Calculated properties

Q: What does r²SCAN give for interstitial C paired with Rh substituting for Cu in Cu in Fm$\bar{3}$m, cubic (supercell of 108 sites, pair distance 4.07 Å, 1 shared host neighbour, C with 6 neighbouring Cu)?
A: The shortest carbon-copper distance is 1.90 Å.

Task: estimate the r²SCAN+rVV10 result for diethyl disulfide adsorbed on amorphous HfO2 with 6.7 OH per nm² (1.19 nm² cell) (remark: not checked against measurements; one patch of a glass that a learned potential made).
Answer: molecular E$_{ads}$, negative for exothermic adsorption -1.25 eV

Task: estimate the rev-vdW-DF2//r²SCAN+rVV10 result for the reaction O-H* + MoO2Br2 → O-MoO2Br* + HBr at a full inhibitor layer of (dimethylamino)trimethylsilane (bound by SiMe3(NMe2) + H* → SiC3H9* + C2H7N; 2.8 per nm²) on amorphous SiO$_{2}$ with 4.1 OH per 100 Å² of surface (1.45 nm² of surface per supercell) (remark: not checked against measurements; one patch of a glass that a learned potential made; the slab has a lower form).
Answer: E$_{TS}$ relative to the separated reactants 1.14 eV, activation barrier relative to the adsorbed state 1.51 eV, inhibitor-induced shift in transition-state energy (inhibited minus uninhibited surface, each at its best site) 0.99 eV, energy change of reaction from isolated reactants to adsorbed products 0.37 eV and reaction energy between isolated reactants and isolated products 0.62 eV

Task: estimate the r²SCAN+rVV10//rev-vdW-DF2 result for the reaction H2* + Cl* → HCl* + H* on Si-terminated ZrSi2(021) (axes c < a < b) (remark: not checked against measurements).
Answer: energy of reaction with all species adsorbed separately 1.04 eV

Task: estimate the r²SCAN-D4//ωB97X-D3(BJ) result for the gas-phase dissociative ionization e⁻ + CH2OMe → HCHO⁺ + CH3 + 2 e⁻ (parent molecule: methoxymethyl radical) (remark: not checked against measurements).
Answer: E$_{th}$ (thermochemical, 0 K) 10.99 eV

Q: What does r²SCAN on r²SCAN+rVV10 geometries give for a Ge atom (bonded to 3 Rh of the surface) of reacted GeCl4 (split into Ge (on Rh) and 4 × Cl (on Rh)) on Rh(111) (clean surface) (coverage 1.01 × 10¹⁴ cm⁻²) (remark: other products may be lower)?
A: The atoms-in-molecules (AIM) charge on Ge in the ground state is 0.47 e, the final-state Bader charge of Ge, including the core-hole charge is 0.29 e and the adsorbate's uptake of Bader electrons in response to core ionisation (overstates the charge transfer) is 1.17.

Task: estimate the HSE06-D3(BJ)//r²SCAN+rVV10 result for the reaction AsH3(g) + Cl* → AsH2* + HCl(g) (exchange with a surface group; the two bonds swap partners) at a surface Ge atom next to Ge on Cl-terminated Si(001)-(2×1) (slab model with a 2.36 nm² lateral cell) (remark: not checked against measurements).
Answer: adsorption energy of the reactant before it reacts (negative values mean binding) -0.19 eV, energy of the separated products relative to the separated reactants -0.17 eV and E(adsorbed products) − E(separated reactants), before desorption 0.01 eV

Q: What does HISS give for a substitutional Rh impurity in Si (total spin moment of 0 μB in the +1 charge state and 1 μB in the 0 charge state) (remark: such values missed their lab check)?
A: The photon energy of vertical emission on electron capture at charge +1, if radiative is 0.54 eV, the vertical electron photoionization energy of the defect in charge state 0 is 0.93 eV, the classical (Franck-Condon) emission energy for radiative hole capture at charge 0 is 0.49 eV and the vertical photoionisation energy for hole release from charge state +1 is 0.88 eV.

Q: What does r²SCAN-D4//ωB97X-D3(BJ) give for the gas-phase dissociative electron attachment e⁻ + Ru(dmbd)(CO)3 → Ru(dmbd)(CO)2⁻ + CO (dmbd: 2,3-dimethylbutadiene) (remark: not checked against measurements)?
A: The E$_{th}$ (thermochemical, 0 K) is 0.54 eV.

Task: estimate the harmonic transition-state theory on rev-vdW-DF2 result for the reaction cyclo[CH(O)CH2CH2CHCHCH]* → chd* + O* on Mo(110) (chd: 1,3-cyclohexadiene) (remark: this method missed its lab check on barriers).
Answer: 200 °C forward rate constant, log10(k/s⁻¹) 9.9, 300 °C forward rate constant, log10(k/s⁻¹) 10.6, 400 °C forward rate constant, log10(k/s⁻¹) 11.1 and log10 k$_{b}$ (s⁻¹ per site, unit coverages) at 300 °C -2.0

Task: estimate the r²SCAN result for the complex formed by interstitial H and N-site O in zinc-blende BN (charge 0, atom: O with 3 B at 1.55 Å, part of the defect).
Answer: QTAIM atomic charge of O in the ground state -1.58 e

Q: What does HSE06 + Boltzmann transport with a constant mean free path give for Li2 Pt1 Sb1 in F$\bar{4}$3m, cubic (structure optimized with r2SCAN) (remark: the same calculation in r2SCAN missed its lab check)?
A: The apparent carrier conc. n$_{Hall}$ at 295 K (from magnitude of avg. R$_{H}$) is 2.45 ×10²² cm⁻³ and the Hall mobility per nm of mean free path at 295 K is 2.19 cm² V⁻¹ s⁻¹.